Q: What does r²SCAN shifted to the HSE06 gap give for K3B3O4(OH)4·2H2O (space group Cmc2_1, no. 36)?
A: The refractive index extrapolated to infinite wavelength is 1.52, the electronic contribution to the dielectric constant is 2.30, the 589 nm refractive index is 1.53, the birefringence Δn at long wavelengths is 0.033, the birefringence at 589 nm is 0.034 and the Abbe number Vd is 86.

Q: What does r²SCAN+U+rVV10 shifted to the HSE06 gap give for thallium manganese vanadium chloride (TlMnVCl6) (space group C2, no. 5)?
A: The refractive index extrapolated to infinite wavelength is 1.88, the electronic contribution to the dielectric constant is 3.53, the 589 nm refractive index is 1.97, the birefringence Δn at long wavelengths is 0.041, the birefringence at 589 nm is 0.103 and the photon energy at which the direct absorption coefficient reaches 1 μm⁻¹ is 2.31 eV.

Task: estimate the r²SCAN shifted to the HSE06 gap result for KCrGeS3 (space group P2_1/m, no. 11).
Answer: refractive index extrapolated to infinite wavelength 2.71, electronic contribution to the dielectric constant 7.32, 589 nm refractive index 3.06, birefringence Δn at long wavelengths 0.606, birefringence at 589 nm 0.817 and photon energy at which the direct absorption coefficient reaches 1 μm⁻¹ 1.66 eV

Q: What does r²SCAN+rVV10 shifted to the HSE06 gap give for thallium scandium neptunium selenide (Tl2ScNpSe4) (space group P2/m, no. 10)?
A: The refractive index extrapolated to infinite wavelength is 2.93, the electronic contribution to the dielectric constant is 8.61, the 589 nm refractive index is 3.07, the birefringence Δn at long wavelengths is 0.140, the birefringence at 589 nm is 0.290 and the photon energy at which the direct absorption coefficient reaches 1 μm⁻¹ is 1.33 eV.

Q: What does r²SCAN shifted to the HSE06 gap give for Ba2Al3O6F (space group P-1, no. 2)?
A: The refractive index extrapolated to infinite wavelength is 1.65, the electronic contribution to the dielectric constant is 2.71, the 589 nm refractive index is 1.66, the birefringence Δn at long wavelengths is 0.007, the birefringence at 589 nm is 0.008 and the Abbe number Vd is 61.

Task: estimate the r²SCAN+rVV10 shifted to the HSE06 gap result for Tl3CrSb2Se6 (space group C2/m, no. 12).
Answer: refractive index extrapolated to infinite wavelength 4.18, electronic contribution to the dielectric constant 17.5, 589 nm refractive index 5.02, birefringence Δn at long wavelengths 0.160, birefringence at 589 nm 0.359 and photon energy at which the direct absorption coefficient reaches 1 μm⁻¹ 0.95 eV

Q: What does r²SCAN+rVV10 shifted to the HSE06 gap give for rubidium nickel phosphide (Rb2NiP2) (space group Cmcm, no. 63)?
A: The refractive index extrapolated to infinite wavelength is 2.54, the electronic contribution to the dielectric constant is 6.45, the 589 nm refractive index is 3.05, the birefringence Δn at long wavelengths is 0.338, the birefringence at 589 nm is 0.739 and the photon energy at which the direct absorption coefficient reaches 1 μm⁻¹ is 2.28 eV.

Q: What does r²SCAN+rVV10 shifted to the HSE06 gap give for InGeAsS (space group P3m1, no. 156)?
A: The refractive index extrapolated to infinite wavelength is 3.08, the electronic contribution to the dielectric constant is 9.51, the 589 nm refractive index is 3.86, the birefringence Δn at long wavelengths is 0.028, the birefringence at 589 nm is 0.135 and the photon energy at which the direct absorption coefficient reaches 1 μm⁻¹ is 1.25 eV.

Q: What does r²SCAN+rVV10 shifted to the HSE06 gap give for lithium thallium mercury sulfide (LiTlHgS2) (space group C2/m, no. 12)?
A: The refractive index extrapolated to infinite wavelength is 2.64, the electronic contribution to the dielectric constant is 6.98, the 589 nm refractive index is 3.04, the birefringence Δn at long wavelengths is 0.207, the birefringence at 589 nm is 0.458 and the photon energy at which the direct absorption coefficient reaches 1 μm⁻¹ is 2.24 eV.

Task: estimate the r²SCAN shifted to the HSE06 gap result for CsCdAsO4 (space group R-3, no. 148).
Answer: refractive index extrapolated to infinite wavelength 1.70, electronic contribution to the dielectric constant 2.90, 589 nm refractive index 1.73, birefringence Δn at long wavelengths 0.000, birefringence at 589 nm 0.001 and Abbe number Vd 41

Task: estimate the r²SCAN shifted to the HSE06 gap result for mercury aluminum oxide (HgAl4O7) (space group C2/c, no. 15).
Answer: refractive index extrapolated to infinite wavelength 1.71, electronic contribution to the dielectric constant 2.93, 589 nm refractive index 1.74, birefringence Δn at long wavelengths 0.049, birefringence at 589 nm 0.053 and Abbe number Vd 39

Task: estimate the r²SCAN+rVV10 shifted to the HSE06 gap result for C22H15Cl2O6P (space group P1).
Answer: refractive index extrapolated to infinite wavelength 1.76, electronic contribution to the dielectric constant 3.11, 589 nm refractive index 1.81, birefringence Δn at long wavelengths 0.136, birefringence at 589 nm 0.148 and Abbe number Vd 23

Task: estimate the r²SCAN+rVV10 shifted to the HSE06 gap result for hexagonal LiAl2(OH)6Br.
Answer: refractive index extrapolated to infinite wavelength 1.57, electronic contribution to the dielectric constant 2.47, 589 nm refractive index 1.59, birefringence Δn at long wavelengths 0.056, birefringence at 589 nm 0.057 and Abbe number Vd 53

Q: What does r²SCAN shifted to the HSE06 gap give for Na2HgGaF8 (space group Cmmm)?
A: The refractive index extrapolated to infinite wavelength is 1.71, the electronic contribution to the dielectric constant is 2.92, the 589 nm refractive index is 1.16, the birefringence Δn at long wavelengths is 0.323, the birefringence at 589 nm is 1.737 and the photon energy at which the direct absorption coefficient reaches 1 μm⁻¹ is 1.90 eV.

Q: What does r²SCAN+U shifted to the HSE06 gap give for calcium cobalt oxide (Ca3Co2O6) (space group C2/c, no. 15)?
A: The refractive index extrapolated to infinite wavelength is 2.14, the electronic contribution to the dielectric constant is 4.58, the 589 nm refractive index is 2.25, the birefringence Δn at long wavelengths is 0.232, the birefringence at 589 nm is 0.324 and the photon energy at which the direct absorption coefficient reaches 1 μm⁻¹ is 2.78 eV.

Q: What does r²SCAN shifted to the HSE06 gap give for lithium osmium oxide (Li4OsO5) (space group I4/m, no. 87)?
A: The refractive index extrapolated to infinite wavelength is 2.60, the electronic contribution to the dielectric constant is 6.78, the 589 nm refractive index is 2.69, the birefringence Δn at long wavelengths is 0.304, the birefringence at 589 nm is 1.639 and the photon energy at which the direct absorption coefficient reaches 1 μm⁻¹ is 1.84 eV.

Q: What does r²SCAN+U+rVV10 shifted to the HSE06 gap give for C2H9N2O5PTi (space group P2_1/c, no. 14)?
A: The refractive index extrapolated to infinite wavelength is 1.77, the electronic contribution to the dielectric constant is 3.12, the 589 nm refractive index is 1.80, the birefringence Δn at long wavelengths is 0.151, the birefringence at 589 nm is 0.173 and the Abbe number Vd is 33.

Q: What does r²SCAN+U shifted to the HSE06 gap give for CsCrF3 (space group I4/mcm)?
A: The refractive index extrapolated to infinite wavelength is 1.58, the electronic contribution to the dielectric constant is 2.49, the 589 nm refractive index is 1.59, the birefringence Δn at long wavelengths is 0.035, the birefringence at 589 nm is 0.044 and the Abbe number Vd is 48.

Task: estimate the r²SCAN+rVV10 shifted to the HSE06 gap result for KTlPaBr6 (space group P-31c).
Answer: refractive index extrapolated to infinite wavelength 1.75, electronic contribution to the dielectric constant 3.07, 589 nm refractive index 1.79, birefringence Δn at long wavelengths 0.023, birefringence at 589 nm 0.024 and Abbe number Vd 34

Q: What does r²SCAN shifted to the HSE06 gap give for Li2CeTeO6 (space group R-3)?
A: The refractive index extrapolated to infinite wavelength is 1.98, the electronic contribution to the dielectric constant is 3.93, the 589 nm refractive index is 2.05, the birefringence Δn at long wavelengths is 0.108, the birefringence at 589 nm is 0.126 and the Abbe number Vd is 20.

Q: What does r²SCAN shifted to the HSE06 gap+SOC give for lead sulfocyanate (Pb(SCN)2) (space group C2/c, no. 15)?
A: The refractive index extrapolated to infinite wavelength is 2.37, the electronic contribution to the dielectric constant is 5.63, the 589 nm refractive index is 2.56, the birefringence Δn at long wavelengths is 0.674, the birefringence at 589 nm is 0.816 and the Abbe number Vd is 8.7.

Task: estimate the r²SCAN+rVV10 shifted to the HSE06 gap result for cesium tin sulfide (Cs4SnS4) (space group P4_2/nmc, no. 137).
Answer: refractive index extrapolated to infinite wavelength 1.92, electronic contribution to the dielectric constant 3.68, 589 nm refractive index 1.98, birefringence Δn at long wavelengths 0.005, birefringence at 589 nm 0.004 and Abbe number Vd 18

Task: estimate the r²SCAN+rVV10 shifted to the HSE06 gap result for potassium scandium aluminum selenide (K3Sc2AlSe6) (space group C2/m, no. 12).
Answer: refractive index extrapolated to infinite wavelength 2.41, electronic contribution to the dielectric constant 5.79, 589 nm refractive index 2.61, birefringence Δn at long wavelengths 0.180, birefringence at 589 nm 0.293 and photon energy at which the direct absorption coefficient reaches 1 μm⁻¹ 2.69 eV

Task: estimate the r²SCAN shifted to the HSE06 gap result for GdYS3 (space group Pnma).
Answer: refractive index extrapolated to infinite wavelength 2.65, electronic contribution to the dielectric constant 7.02, 589 nm refractive index 2.89, birefringence Δn at long wavelengths 0.037, birefringence at 589 nm 0.056 and photon energy at which the direct absorption coefficient reaches 1 μm⁻¹ 2.07 eV

Task: estimate the r²SCAN shifted to the HSE06 gap result for gadolinium plutonium oxide (Gd2PuO6) (space group P-3m1, no. 164).
Answer: refractive index extrapolated to infinite wavelength 2.48, electronic contribution to the dielectric constant 6.13, 589 nm refractive index 2.82, birefringence Δn at long wavelengths 0.173, birefringence at 589 nm 0.313 and photon energy at which the direct absorption coefficient reaches 1 μm⁻¹ 2.26 eV

Task: estimate the r²SCAN shifted to the HSE06 gap result for Tl3BS3 (space group P2_1/m, no. 11).
Answer: refractive index extrapolated to infinite wavelength 2.71, electronic contribution to the dielectric constant 7.33, 589 nm refractive index 3.10, birefringence Δn at long wavelengths 0.292, birefringence at 589 nm 0.557 and photon energy at which the direct absorption coefficient reaches 1 μm⁻¹ 2.15 eV

Q: What does r²SCAN+U shifted to the HSE06 gap give for bismuth indium chromium oxide (Bi2InCrO6) (space group P2_1/c, no. 14)?
A: The refractive index extrapolated to infinite wavelength is 2.41, the electronic contribution to the dielectric constant is 5.79, the 589 nm refractive index is 2.51, the birefringence Δn at long wavelengths is 0.032, the birefringence at 589 nm is 0.034 and the Abbe number Vd is 18.

Task: estimate the r²SCAN shifted to the HSE06 gap result for YbP2N4 (space group Cc, no. 9).
Answer: refractive index extrapolated to infinite wavelength 2.17, electronic contribution to the dielectric constant 4.69, 589 nm refractive index 2.26, birefringence Δn at long wavelengths 0.098, birefringence at 589 nm 0.110 and Abbe number Vd 12

Task: estimate the r²SCAN shifted to the HSE06 gap result for calcium hafnium titanium oxide (Ca2HfTiO6) (space group P2_1/c, no. 14).
Answer: refractive index extrapolated to infinite wavelength 2.08, electronic contribution to the dielectric constant 4.32, 589 nm refractive index 2.13, birefringence Δn at long wavelengths 0.010, birefringence at 589 nm 0.011 and Abbe number Vd 28

Q: What does r²SCAN shifted to the HSE06 gap give for LiNdGeO4 (space group Pbcn)?
A: The refractive index extrapolated to infinite wavelength is 1.86, the electronic contribution to the dielectric constant is 3.47, the 589 nm refractive index is 1.89, the birefringence Δn at long wavelengths is 0.009, the birefringence at 589 nm is 0.009 and the Abbe number Vd is 51.

Q: What does r²SCAN+rVV10 shifted to the HSE06 gap give for C10H13NO6 (space group P1)?
A: The refractive index extrapolated to infinite wavelength is 1.67, the electronic contribution to the dielectric constant is 2.80, the 589 nm refractive index is 1.70, the birefringence Δn at long wavelengths is 0.177, the birefringence at 589 nm is 0.196 and the Abbe number Vd is 35.

Q: What does r²SCAN+rVV10 shifted to the HSE06 gap give for C20H30Li2N2O12 (space group P-1, no. 2)?
A: The refractive index extrapolated to infinite wavelength is 1.70, the electronic contribution to the dielectric constant is 2.90, the 589 nm refractive index is 1.76, the birefringence Δn at long wavelengths is 0.186, the birefringence at 589 nm is 0.247 and the Abbe number Vd is 13.